Formula & Space group & Theory & Result \\
\hline
KLiNp2Se4 & No. 63 & r²SCAN+rVV10 & energy above hull 6 meV/atom; cohesive energy 4.64 eV/atom; density 6.28 g/cm³; formation energy with spin-orbit coupling -1.694 eV/atom \\
SrNb5O8 & No. 83 & r2SCAN meta-GGA & mean Bader charge (Sr) 1.69 e; mean Bader charge (Nb) 1.74 e; mean Bader charge (O) -1.30 e \\
C6H8N2 & No. 14 & r²SCAN+rVV10 & energy of formation -0.1 eV/atom \\
La2Mg6Ag & No. 12 & r2SCAN meta-GGA & calculated band gap 0.0 eV \\